Calculated properties

tetragonal ThBi (110) [P4/nmm, #129] / optB86b-vdW / surface energy: 0.72 J/m²
monoclinic K2Os2O9 [P21, #4] / DFT (r2SCAN) / theoretical density: 4.88 g/cc / energy above the lowest-energy combination of other phases: 10 meV atom⁻¹ / cohesion energy: 4.63 eV/atom
hexagonal Mg2Cr3N5 [P63/mmc, #194] / DFT (r2SCAN) / computed band gap Eg: 0.00 eV
Cu3Ru4O12 [Im-3], vacancy: Cu / two-component LDA, unrelaxed / positron annihilation lifetime in copper monovacancies: 185 ps
orthorhombic BaGaThTiN3 [Cmcm, #63] / DFT (r2SCAN) / magnetization M: 0.00 μB/atom
tetragonal Rb2NaLi4SbTe2 [I4/mmm, #139] / HSE06+D3 / computed band gap Eg: 2.60 eV
orthorhombic CsBiO2 (100) [Pbcm, #57] / DFT (r2SCAN) / ionization energy: 4.60 eV
vacancy-ordered double perovskite Cs2HfI6 / r2SCAN+rVV10 / theoretical density: 5.16 g/cc / energy above the lowest-energy combination of other phases: -69 meV atom⁻¹ / cohesion energy: 3.34 eV/atom